Simulation summary

Formula & Symmetry & System & Theory & Remark & Result \\
\hline
GaB2P3 & Cmc2_1 & (100) biaxial strain, ε = +1.2% & GGA-PBEsol & - & energy relative to the unstrained structure 3.972 meV/atom; average of the two in-plane principal stresses (tension taken as positive) 3.870 GPa \\
Sn3Se5S & - & freestanding sheet, biaxial in-plane strain ε = +3% & GGA-PBEsol & - & energy relative to the unstrained structure 16.26 meV/atom; mean in-plane stress (σxx + σyy)/2 (negative in compression) 2.121 N/m \\
Si2GeSn & P-4m2 & (001) biaxial strain, ε = -1.2% & DFT-LDA & - & energy relative to the unstrained structure 2.819 meV/atom; average of the two in-plane principal stresses (tension taken as positive) -1.573 GPa \\
Pb2SbVO6 & Amm2 & -1% uniaxial strain along [010] & MACE-MPA-0 (machine-learned potential) & - & energy relative to the unstrained structure 0.823 meV/atom; σ_uniaxial (tensile > 0) -1.957 GPa \\
orthorhombic tridymite (SiO2) & C2221 & -1% biaxial strain in the (001) plane & non-SCC DFTB (tight binding) & - & energy relative to the unstrained structure 0.628 meV/atom; average of the two in-plane principal stresses (tension taken as positive) -0.728 GPa \\
Al4SbAs3 & P-43m & (001) biaxial strain, ε = -0.75% & GFN1-xTB (tight binding) & - & energy relative to the unstrained structure 0.582 meV/atom; average of the two in-plane principal stresses (tension taken as positive) -0.575 GPa \\
CuFeV4O12 & P-1 & +0.5% uniaxial strain along [100] & CHGNet 0.3.0 (machine-learned potential) & - & energy relative to the unstrained structure 0.036 meV/atom; σ_uniaxial (tensile > 0) 0.184 GPa \\
TaW2O8 & Amm2 & +1.6% uniaxial strain parallel to [010] & PET-OMat-S (machine-learned potential) & - & energy relative to the unstrained structure 3.380 meV/atom; σ_uniaxial (tensile > 0) 5.398 GPa \\
3R-MoS2 & - & +2.4% uniaxial strain parallel to [11-20] & PET-OMAD-S+D3(BJ) (machine-learned potential) & - & energy relative to the unstrained structure 6.147 meV/atom; σ_uniaxial (tensile > 0) 5.106 GPa \\
GeC & Cm & +2.4% uniaxial strain parallel to [010] & PET-OMAD-S (machine-learned potential) & - & energy relative to the unstrained structure 6.041 meV/atom; σ_uniaxial (tensile > 0) 6.267 GPa \\
Si4GeSn3 & P2 & +3% uniaxial strain along [010] & PET-MAD-S 1.6 (machine-learned potential) & - & energy relative to the unstrained structure 4.925 meV/atom; σ_uniaxial (tensile > 0) 2.097 GPa \\
Fe6PtNi & P4/mmm & +1.5% uniaxial strain along [110] & PET-OMat-S (machine-learned potential) & doubtful: it relaxed to a cell whose proportions differ from the given one's by over 8% & energy relative to the unstrained structure 0.576 meV/atom; σ_uniaxial (tensile > 0) 0.812 GPa \\
SnGeO4 & P-3m1 & (0001) biaxial strain, ε = +1% & rVV10 & - & energy relative to the unstrained structure 2.609 meV/atom; average of the two in-plane principal stresses (tension taken as positive) 3.464 GPa \\
MgZn4O5 & R3m & -2.25% biaxial strain parallel to (0001), zero out-of-plane strain & PET-OMAD-S (machine-learned potential) & - & energy relative to the unstrained structure 12.38 meV/atom; average of the two in-plane principal stresses (tension taken as positive) -7.780 GPa \\
ZrTi3O8 & C222 & +1.2% shear strain between [100] and [010] & PET-OMat-S+D3(BJ) (machine-learned potential) & - & energy relative to the unstrained structure 0.191 meV/atom; shear stress 0.391 GPa \\
MnGeS2 & C2/m & (001) biaxial strain, ε = -1.5% & MACE-MPA-0 (machine-learned potential) & - & energy relative to the unstrained structure 1.870 meV/atom; average of the two in-plane principal stresses (tension taken as positive) -1.066 GPa \\
MgZnSe2 & P3m1 & (0001) biaxial strain, ε = +1.6% & PBEsol+D3(BJ) & - & energy relative to the unstrained structure 3.497 meV/atom; average of the two in-plane principal stresses (tension taken as positive) 1.425 GPa \\
rhombohedral In2O3 & - & -3% uniaxial strain parallel to [0001] & GGA-PBEsol & - & energy relative to the unstrained structure 5.568 meV/atom; σ_uniaxial (tensile > 0) -4.469 GPa \\
PdAg3 & I4/mmm & +3% axial strain along [001] at fixed cross-section & PET-OMat-S (machine-learned potential) & - & energy relative to the unstrained structure 5.427 meV/atom; σ_uniaxial (tensile > 0) 3.311 GPa \\
Si2CGe & Cm & -3.6% biaxial strain in the (010) plane, other dimensions held & PET-OMat-S (machine-learned potential) & - & energy relative to the unstrained structure 40.68 meV/atom; average of the two in-plane principal stresses (tension taken as positive) -12.75 GPa \\
Pb3SnO4 & Pm & (001) biaxial strain, ε = -1% & rev-vdW-DF2 & - & energy relative to the unstrained structure 1.503 meV/atom; average of the two in-plane principal stresses (tension taken as positive) -1.039 GPa \\
Na5H7Se4O18 & P-1 & +1.2% biaxial strain in the (010) plane & r²SCAN & - & energy relative to the unstrained structure 0.436 meV/atom; average of the two in-plane principal stresses (tension taken as positive) 0.741 GPa \\
SiC7 & P-43m & +2.4% biaxial strain parallel to (001), zero out-of-plane strain & PET-OMat-S (machine-learned potential) & - & energy relative to the unstrained structure 19.46 meV/atom; average of the two in-plane principal stresses (tension taken as positive) 17.97 GPa \\
AgCuIn4 & I422 & +3% uniaxial strain along [001] & PET-MAD-S 1.6 (machine-learned potential) & - & energy relative to the unstrained structure 2.899 meV/atom; σ_uniaxial (tensile > 0) 1.469 GPa \\
In5P2As3 & R3m & +1.5% biaxial strain parallel to (11-20), zero out-of-plane strain & GFN1-xTB (tight binding) & - & energy relative to the unstrained structure 4.838 meV/atom; average of the two in-plane principal stresses (tension taken as positive) 1.828 GPa \\
LaSb5O12 & R-3m & (0001) biaxial strain, ε = +1.2% & revPBE & - & energy relative to the unstrained structure 2.437 meV/atom; average of the two in-plane principal stresses (tension taken as positive) 2.111 GPa \\
Sr3ZrHf2O9 & P4/mmm & -2.25% biaxial strain parallel to (110), zero out-of-plane strain & r²SCAN & - & energy relative to the unstrained structure 20.20 meV/atom; average of the two in-plane principal stresses (tension taken as positive) -10.54 GPa \\
PdPtAsI & - & freestanding sheet, biaxial in-plane strain ε = +1% & PET-OMAD-S (machine-learned potential) & - & energy relative to the unstrained structure 2.317 meV/atom; mean in-plane stress (σxx + σyy)/2 (negative in compression) 1.063 N/m \\
AlB2-type NbB2 & - & (0001) biaxial strain, ε = -1.2% & PET-OMAD-S (machine-learned potential) & - & energy relative to the unstrained structure 3.373 meV/atom; average of the two in-plane principal stresses (tension taken as positive) -4.830 GPa \\
InGa2Al3N6 & P3m1 & -3% axial strain along [0001] at fixed cross-section & PET-MAD-S 1.6+D3(BJ) (machine-learned potential) & - & energy relative to the unstrained structure 11.88 meV/atom; σ_uniaxial (tensile > 0) -11.21 GPa \\
Bi2Sb2Se3Te3 & Cm & +1.5% biaxial strain in the (001) plane & PBE+D3(BJ) & - & energy relative to the unstrained structure 2.354 meV/atom; average of the two in-plane principal stresses (tension taken as positive) 0.832 GPa \\
Hf3P2S3 & P-62m & +3.6% uniaxial strain parallel to [11-20] & GGA-PBEsol & doubtful & energy relative to the unstrained structure 14.16 meV/atom \\